Calculated properties

When the band of the antisymmetric N-C stretch of CH3 bonded to N (mixed with the rock of CH3 bonded to N; the lower in wavenumber of 2 such; 2 modes per cell) at the reacting site after the step Ti(NMe2)4 → Ti(NMe2)3* + NMe2* on Ru(0001), with a quarter layer of O in hcp hollows (2×2) (1.0 nm² cell) is calculated with r2SCAN+rVV10 (remark: such values missed their lab check in r2SCAN+rVV10; the product may have lower forms), the harmonic wavenumber of the lowest mode in the band is 1036 1/cm and the maximum harmonic wavenumber among the band's modes is 1042 1/cm. We ran r2SCAN+rVV10 on the band of the O-H stretch of hydrogen-bonded OH bonded to two Hf (3 modes per cell) at the reacting site before the step O-H* + TaCl5 → O-TaCl4* + HCl on hydroxylated m-HfO2(-111) with 2.3 terminal and 2.3 bridging OH groups per nm² (supercell cross-section 1.3 nm²) (remark: such values missed their lab check in r2SCAN+rVV10) and found that its harmonic wavenumber of the lowest mode in the band is 3109 1/cm and its maximum harmonic wavenumber among the band's modes is 3114 1/cm. We ran r2SCAN+rVV10 on the band of the rock of CH3 bonded to C (mixed with the rock of CH2 bonded to C and O; the 3rd highest in wavenumber of 3 such; 3 modes per cell) at the reacting site after the step O-H* + Hf(OEt)4 → O-Hf(OEt)3* + EtOH on α-cristobalite SiO2(101) with 4.9 single silanols per nm² (1.6 nm² cell) (remark: such values missed their lab check in r2SCAN+rVV10; the product may have lower forms) and found that its harmonic wavenumber of the lowest mode in the band is 799 1/cm and its maximum harmonic wavenumber among the band's modes is 812 1/cm. We ran r2SCAN+rVV10 on the band of the symmetric N-H stretch of hydrogen-bonded NH2 bonded to Si (2 modes per cell) at the reacting site before the step N-H* + SiMe3(NMe2) → N-SiMe3* + HNMe2 on β-Si3N4(10-10) (NH2: 4.5 nm⁻², NH: 4.5 nm⁻²) (supercell cross-section 1.3 nm²) (remark: such values missed their lab check in r2SCAN+rVV10) and found that its harmonic wavenumber of the lowest mode in the band is 3424 1/cm and its maximum harmonic wavenumber among the band's modes is 3430 1/cm. We ran r2SCAN+rVV10 on the band of the symmetric C-H stretch of CH3 bonded to C (3 modes per cell) at the reacting site after the step O-H* + Si(OEt)4 → O-Si(OEt)3* + EtOH on amorphous InGaZnO4 with a surface OH density of 6.9 nm⁻² (supercell cross-section 1.2 nm²) (remark: such values missed their lab check in r2SCAN+rVV10; one small patch, and a learned potential made the glass; the product may have lower forms) and found that its harmonic wavenumber of the lowest mode in the band is 2996 1/cm and its maximum harmonic wavenumber among the band's modes is 3014 1/cm. We ran r2SCAN+rVV10 on the band of the antisymmetric Co-C stretch of CH bonded to two C and Co (2 modes per cell) at the reacting site after the step CoCp(CO)2 → Co(C5H5)(CO)* + CO* on bare Rh(111) (1.0 nm² cell) (remark: such values missed their lab check in r2SCAN+rVV10; the product may have lower forms) and found that its harmonic wavenumber of the lowest mode in the band is 354 1/cm and its maximum harmonic wavenumber among the band's modes is 387 1/cm. We ran r2SCAN+rVV10 on the band of the bend of OH bonded to three Y (the lower in wavenumber of 2 such; 2 modes per cell) at the reacting site before the step O-H* + MoO2Cl2 → O-MoO2Cl* + HCl on hydroxylated bixbyite Y2O3(111), with 3.1 bridging OH per nm² (1.9 nm² cell) (remark: such values missed their lab check in r2SCAN+rVV10) and found that its harmonic wavenumber of the lowest mode in the band is 494 1/cm and its maximum harmonic wavenumber among the band's modes is 518 1/cm. When the band of the symmetric N-C stretch of CH3 bonded to N (3 modes per cell) at the reacting site after the step O-H* + Hf(NMe2)4 → O-Hf(NMe2)3* + HNMe2 on Ge(100)-(2×1) with 0.5 ML OH and 0.5 ML H (one of each on every dimer, OH all on one side of the row) (supercell cross-section 1.3 nm²) is calculated with r2SCAN+rVV10 (remark: the product may have lower forms), the harmonic wavenumber of the lowest mode in the band is 948 1/cm and the maximum harmonic wavenumber among the band's modes is 983 1/cm. We ran r2SCAN+rVV10 on the band of the skeletal bend at N bonded to two C and Hf (mixed with the skeletal bend at Hf bonded to three N and Si; 3 modes per cell) at the reacting site after the step Si-H* + Hf(NEtMe)4 → Si-Hf(NEtMe)3* + HNEtMe on hydrogen-terminated Si0.5Ge0.5(100) (2×1 reconstruction, one hydrogen atom at each end of every dimer) (supercell cross-section 1.2 nm²) (remark: one random arrangement of the alloy; the product may have lower forms) and found that its harmonic wavenumber of the lowest mode in the band is 402 1/cm and its maximum harmonic wavenumber among the band's modes is 430 1/cm. When the band of the bend of SiH bonded to two Ge and Si (2 modes per cell) at the reacting site after the step PH3(g) → PH2* + H* (at the two atoms of one dimer (bare Si and bare Si)) on 2×1 reconstruction of clean Si0.25Ge0.75(001) (supercell cross-section 2.5 nm²) is calculated with r2SCAN+rVV10 (remark: the product may have lower forms), the harmonic wavenumber of the lowest mode in the band is 608 1/cm and the maximum harmonic wavenumber among the band's modes is 614 1/cm. When the band of the wag of NH2 bonded to Ga (2 modes per cell) at the reacting site before the step N-H* + SiMe3(NMe2) → N-SiMe3* + HNMe2 on NH2/H-terminated GaN(10-10) (one NH2 on each surface Ga, one H on each surface N) (supercell cross-section 1.0 nm²) is calculated with r2SCAN+rVV10, the harmonic wavenumber of the lowest mode in the band is 694 1/cm and the maximum harmonic wavenumber among the band's modes is 702 1/cm. When the band of the symmetric stretch of H bonded to Mo and Si (mixed with the antisymmetric stretch of H bonded to Mo and Si; 2 modes per cell) at the reacting site after the step SiH2Cl2 → SiH2Cl* + Cl* on pristine Mo(110) (supercell cross-section 1.1 nm²) is calculated with r2SCAN+rVV10 (remark: such values missed their lab check in r2SCAN+rVV10; the product may have lower forms), the harmonic wavenumber of the lowest mode in the band is 1533 1/cm and the maximum harmonic wavenumber among the band's modes is 1547 1/cm. We ran r2SCAN+rVV10 on the band of the rock of CH3 bonded to C (mixed with the bend of OH bonded to two Al; 5 modes per cell) at the reacting site after the step Ru(dmbd)(CO)3 → Ru(dmbd)(CO)2* + CO (dmbd = 2,3-dimethylbutadiene) on hydroxylated (0001) surface of α-Al2O3 at a bridging OH coverage of 15.3 nm⁻² (supercell cross-section 1.4 nm²) (remark: such values missed their lab check in r2SCAN+rVV10; the product may have lower forms) and found that its harmonic wavenumber of the lowest mode in the band is 997 1/cm and its maximum harmonic wavenumber among the band's modes is 1048 1/cm. When the band of the C-H stretch of CH bonded to two C (4 modes per cell) at the reacting site after the step Si-H* + CoCp2 → Si-C5H5* + CoH(C5H5) on Si(100)-(2×1):H with one H bonded to each Si of every dimer (supercell cross-section 1.2 nm²) is calculated with r2SCAN+rVV10 (remark: the product may have lower forms), the harmonic wavenumber of the lowest mode in the band is 3182 1/cm and the maximum harmonic wavenumber among the band's modes is 3212 1/cm. When the band of the antisymmetric deformation of CH3 bonded to Ir (mixed with the antisymmetric deformation of CH3 bonded to Pt; 2 modes per cell) at the reacting site after the step Pt(MeCp)Me3 → Pt(MeCp)Me2* + Me* on pristine Ir(111) (supercell cross-section 1.0 nm²) is calculated with r2SCAN+rVV10 (remark: such values missed their lab check in r2SCAN+rVV10; other bonds also changed, which the equation doesn't show; the product may have lower forms), the harmonic wavenumber of the lowest mode in the band is 1416 1/cm and the maximum harmonic wavenumber among the band's modes is 1426 1/cm.